DFT results

With ωB97X-D3(BJ), we obtain for gaseous PtH(CH3)2(cod)I (cod: 1,5-cyclooctadiene) (remark: a species has a lower, rearranged form) a permanent dipole moment of 6.86 D.
Calculations on gaseous GaMe2(NC4H8) (NC4H8: pyrrolidino) with PBE0-D3(BJ) yield a permanent dipole moment of 0.15 D, a HOMO level of -6.00 eV, a theoretical HOMO–LUMO gap of 5.65 eV, a zero-point energy (ZPE) of 500.3 kJ mol⁻¹, a molar entropy under standard conditions of pressure, 298 K of 447 J/(mol K) and a harmonic wavenumber of the strongest infrared band of 2957 cm-1.